Q: What does AM05 give for HfTi2VN4 (space group P2/m)?
A: The total magnetic moment per atom is 0.0 μB/atom.

Task: estimate the optB86b-vdW result for alpha-Sr2VO4 (space group I4/mmm) (+1.5% biaxial strain in the (110) plane).
Answer: total magnetic moment per atom 0.1 μB/atom

Q: What does RPBE give for HfVO4 (space group Pc) (spins alternating (001) planes)?
A: The total magnetic moment per atom is 0.0 μB/atom.

Q: What does GGA-PBE give for K2CoNiO4 (space group P-3m1)?
A: The total magnetic moment per atom is 0.1 μB/atom.

Task: estimate the GGA-PBE result for RuCo3Si4 (space group R3).
Answer: total magnetic moment per atom 0.1 μB/atom

Q: What does PBE+U give for CdMn2ZnTe4 (space group Cm) (+2% biaxial strain in the (001) plane)?
A: The total magnetic moment per atom is 1.2 μB/atom.

Task: estimate the GGA-PBE result for Cr3Ru3B (space group Fd-3m).
Answer: total magnetic moment per atom 0.0 μB/atom

Q: What does GGA-PBE give for SrRuO3 (monostrontium ruthenate) (space group I4/mcm) (-1% biaxial strain in the (001) plane)?
A: The total magnetic moment per atom is 0.4 μB/atom.
When unstrained SrRuO3 (orthorhombic) is measured, the saturation moment per atom is 0.28 μB (low temperature).

Task: estimate the r2SCAN+rVV10 result for BiRuO3 (space group R3m) (on the lattice of BiAlO3) (remark: doubtful).
Answer: total magnetic moment per atom 0.2 μB/atom

Task: estimate the GGA-PBEsol result for MnFeCo2 (space group P4mm) (-0.5% uniaxial strain along [100]) (remark: doubtful).
Answer: total magnetic moment per atom 0.6 μB/atom

Task: estimate the vdW-DF-cx result for AgCo2 (space group P-3m1).
Answer: total magnetic moment per atom 1.1 μB/atom

Task: estimate the GGA-PBEsol result for CsCl-type iron monoaluminide.
Answer: total magnetic moment per atom 0.4 μB/atom

Task: estimate the RPBE result for Nb2WMoO8 (space group C2/m) (+2.4% biaxial strain in the (100) plane).
Answer: total magnetic moment per atom 0.1 μB/atom

Q: What does PBE+U give for MnFeW2O8 (space group C2/m)?
A: The total magnetic moment per atom is 0.8 μB/atom.

Q: What does GGA-PBE give for Mn2GaAlSn2 (space group P4mm) (spins alternating (100) planes)?
A: The total magnetic moment per atom is 0.0 μB/atom.

Task: estimate the GGA-PBE result for TiVI6 (space group P-31m) (+1% uniaxial strain along [0001], other dimensions held).
Answer: total magnetic moment per atom 0.3 μB/atom

Task: estimate the GGA-PBEsol result for Ba2FeTaO6 (barium iron tantalate) (space group P4/mmm) (remark: not the ground state).
Answer: total magnetic moment per atom 0.4 μB/atom

Q: What does GGA-PBEsol give for CaTaFe4 (space group F-43m)?
A: The total magnetic moment per atom is 1.0 μB/atom.

Task: estimate the GGA-PBE result for Ni3PbSn (space group R-3m).
Answer: total magnetic moment per atom 0.0 μB/atom

Task: estimate the PBE+U result for SrFe2Al2O7 (space group C2/c).
Answer: total magnetic moment per atom 0.0 μB/atom

Task: estimate the rVV10 result for WVS3Se (space group P3m1).
Answer: total magnetic moment per atom 0.1 μB/atom

Q: What does GGA-PBE give for CoPtPdZn (space group Pmm2) (+1% biaxial strain in the (100) plane)?
A: The total magnetic moment per atom is 0.6 μB/atom.

Q: What does GGA-PBE give for Fe3Ni5Zn2 (space group P4/mmm) (-0.75% biaxial strain in the (001) plane)?
A: The total magnetic moment per atom is 1.0 μB/atom.

Q: What does GGA-PBEsol give for NiZn2O3 (space group Cm) (remark: not the ground state)?
A: The total magnetic moment per atom is 0.0 μB/atom.